Computed values

Crystal  Case  Theory  Remark  Relative energy of the parent bulk polymorph, referenced to bulk monoclinic P21/c [meV per cation]
freestanding HfO2 membrane with (001) faces and 4 cation layers, derived from the polar oIII polymorph (Pca2_1)  [001] polar axis, 1×2 in-plane cell, O²⁻ excess on the positive side and deficit on the negative side of 1 each per 52 Å² cell, sides defined by the as-cut polarization  HSE06 on r2SCAN+rVV10 geometries  not checked against measurements  72.4
a free-standing (010) film of 2 cation layers cut from non-polar orthorhombic (Pbcn) Hf0.5Zr0.5O2  indexed on a 4.9 × 5.7 × 5.2 Å cell, Hf and Zr in alternate planes, bare  LDA on r2SCAN+rVV10 geometries  not checked against measurements  194.4
a free-standing (111) film of 5 cation layers cut from cubic P-43m ZrO2  with 1 HF taken up on each face per 45 Å² cell  r2SCAN on r2SCAN+rVV10 geometries  not checked against measurements  112.2